crystal  symmetry  case  functional  remark  result
Gd2Zr2O7  Fd-3m  interstitial Cu  r²SCAN  -  binding energy of one added Cu atom -3.70 eV; volume that one added Cu atom takes up 5.5 Å³; change of the cell's net moment with one Cu atom added 1 μB
rhombohedral Ni15O56PbTlY15  R-3m, #166  -  r²SCAN+U  -  energy of formation -2.12 eV/atom
hexagonal Rh2SbTe  P-6m2, #187  (10-11) facet  r²SCAN+rVV10  -  surface energy 1.13 J/m2
trigonal AgPt2  P-3m1, #164  -  r²SCAN+D4  -  bulk modulus 216 GPa
Hf15Ti47TaSi  Pm  compare: mixture  LDA against the same mixture relaxed again  -  energy in LDA above the mixture of its competing phases 54 meV per atom
tetragonal Ba4SiTe2  I-42d, #122  -  r²SCAN  -  bulk modulus 27 GPa
monoclinic IrMg24Mo6N32Re  Cm, #8  -  r²SCANh  -  net moment 0.00 μB/atom
trigonal Al2PbS3  P-3m1, #164  (0001) facet  r²SCAN  -  work function 7.51 eV
orthorhombic Ir2MoRe  Cmcm, #63  -  r²SCAN  -  shear modulus 229 GPa; Young's modulus 569 GPa
tetragonal AgAlBeCdS4  I-4, #82  (101) facet  r²SCAN+rVV10  may be polar  surface energy 0.91 J/m2
orthorhombic BiCuS3Sr  Cmcm, #63  -  r²SCAN  -  energy of formation -1.05 eV/atom
tetragonal NTaZr  P4/nmm, #129  -  r²SCAN  -  volume 14.5 Å³/atom
orthorhombic AgCsTe3Th  Cmcm, #63  -  HSE06  -  calculated least direct gap 1.96 eV; calculated band gap with spin-orbit coupling 1.69 eV
Zr3N4  R-3m  (0001) surface  PBEsol  -  surface energy 0.62 J/m2
Al3BN4  I-42m  (102) surface  r²SCAN  -  surface energy 2.21 J/m2
monoclinic C4Hf2O3Zr4  P21/m, #11  -  PBEsol  -  shear modulus 137 GPa; Young's modulus 340 GPa
orthorhombic MoTaTe4  Pmn21, #31  -  r²SCAN+D4  -  bulk modulus 45 GPa
rhombohedral Co3Ge3IrSb6Se3  R3, #146  -  r²SCAN+rVV10  -  calculated band gap 0.36 eV
Mg3TaN4  I4/mmm  -  r²SCAN  -  bulk modulus 185 GPa
monoclinic CaO3Pd  P21/m, #11  -  the study of doping limits (r²SCAN, against HSE06's band edges)  -  p-type doping limit above the valence-band top -0.24 eV; n-type doping limit below the conduction-band bottom -0.03 eV
rhombohedral Ca7F48PbTe8  R3m, #160  -  r²SCAN0  -  calculated band gap 6.82 eV
CsRbBa3IrTa3O13  Cmcm  -  r²SCAN+rVV10  -  volume 14.6 Å³/atom
triclinic GeLi20O40Si8Sr10  P1, #1  (011) facet  r²SCAN  perhaps lowered by a distortion  surface energy 0.95 J/m2
orthorhombic AlMnZr  Cmcm, #63  -  r²SCAN  -  volume 17.3 Å³/atom